Calculated properties

* InP(110) (clean surface), Ga atom (in C2H6Ga; bonded to 2 C, and to P of the surface) of reacted GaMe3 (split into C2H6Ga (on P) and CH3 (on In)), adsorbed at a surface density of 0.68 × 10¹⁴ per cm²: r2SCAN ΔSCF on r2SCAN+rVV10 geometries (remark: not checked against measurements; other products may be lower) Ga 2p3/2 binding energy shift relative to Ga bonded to 3 C in gas-phase trimethylgallium -0.73 eV, initial-state part of the Ga 2p3/2 shift (relative to Ga bonded to 3 C in gaseous GaMe3) 1.44 eV, final-state (screening) part of the Ga 2p3/2 shift (relative to Ga bonded to 3 C in gaseous GaMe3) -2.17 eV
* bare Mo(110), reaction SiMe2(C2H4CF3)(NMe2) → C7H15F3NSi* + H* (by C-H scission; SiMe2(C2H4CF3)(NMe2) = (dimethylamino)dimethyl(3,3,3-trifluoropropyl)silane), 1.12 nm² cell: r2SCAN+rVV10 Bader charge on the reacting Mo atom in the transition state 0.23 e, Bader charge on the reacting C atom in the transition state -1.03 e, Bader charge on the reacting H atom in the transition state -0.17 e
* polar orthorhombic (Pca21) HfO2 with Sm on 6.25% of the cation sites and compensating vacancies on 1.56% of the O sites, stress-free, one quasi-random Hf30Sm2O63 cell, lowest unconstrained path found for polarization reversal in 32 formula units: DFT-LDA (remark: not checked against measurements) ΔEsw (switching barrier) 46.8 meV per formula unit
* amorphous Al2O3 on amorphous SiO2, Si atom (bonded to 4 O at 1.55 to 1.76 Å; 2.3 Å from the defect's centre; 0.2 Å into the amorphous Al2O3 from the interface) at an O vacancy with added H (charge +3; 1.9 Å into the amorphous Al2O3 from the interface) in a stack: HSE06 ΔSCF (remark: atoms' shifts narrowly missed their lab check; one small model of the interface; includes a wider rearrangement of the stack; atoms move off their sites; the passivant doesn't stay bonded at the defect; the frozen core made Si's shifts 12% too large in test molecules) EB(Si 2p, with defect) − EB(Si 2p, same atom without defect) 2.35 eV